First-principles data

AgAu5Zn4 intermetallic (space group P4/mmm, No. 123) / r²SCAN / nearest-neighbour bond length d(Au–Zn): 2.69 Å / nearest-neighbour bond length d(Ag–Au): 2.90 Å
barium cerium(IV) phosphate (space group C2/c, No. 15) / r²SCAN / nearest-neighbour bond length d(P–O): 1.54 Å / nearest-neighbour bond length d(Ce–O): 2.31 Å / nearest-neighbour bond length d(Ba–O): 2.77 Å